1. XeF4 in I4/m, +4.5% shear strain between [001] and [110]: HSE06+D3 mean distance to the nearest neighbour 1.949 Å, shortest distance from F to its first shell of neighbours 1.949 Å, longest distance from F to its first shell of neighbours 1.949 Å
2. LuP5Y4 in I4/m, (001)-plane biaxial strain: +3%, cell clamped out of plane: DFT-r2SCAN mean distance to the nearest neighbour 2.826 Å, shortest distance from P to its first shell of neighbours 2.826 Å, longest distance from P to its first shell of neighbours 2.938 Å
3. AlLaNi in C2/m, +2.25% [010]/[100] shear strain: DFT-r2SCAN mean distance to the nearest neighbour 2.518 Å, shortest distance from Ni to its first shell of neighbours 2.452 Å, longest distance from Ni to its first shell of neighbours 2.804 Å
4. Cr2N8Sr3 in R-3m, same cell size and shape as Sr3Cr2O8: DFT-r2SCAN mean distance to the nearest neighbour 1.896 Å, mean distance from the N site to its first shell of neighbours 1.707 Å
5. YIr2In in P63/mmc, +4.5% uniaxial strain along [1-100], other dimensions held: DFT-r2SCAN mean distance to the nearest neighbour 2.697 Å, shortest distance from Ir to its first shell of neighbours 2.507 Å, longest distance from Ir to its first shell of neighbours 3.409 Å
6. PdF2-type NiF2 in Pa-3, spins tetrahedral: DFT-PBEsol mean distance to the nearest neighbour 2.011 Å
7. La3RhCd3Sn2 in P-62m, on the lattice of La3RhIn3Sn2: DFT-r2SCAN mean distance to the nearest neighbour 2.974 Å, mean distance from the Cd site to its 6 nearest neighbours 3.030 Å
8. Hg3MgS4 in R3m, (0001)-plane biaxial strain: +2.4%, cell clamped out of plane: DFT-HSE06 mean distance to the nearest neighbour 2.561 Å, shortest distance from Mg to its first shell of neighbours 2.478 Å, longest distance from Mg to its first shell of neighbours 2.545 Å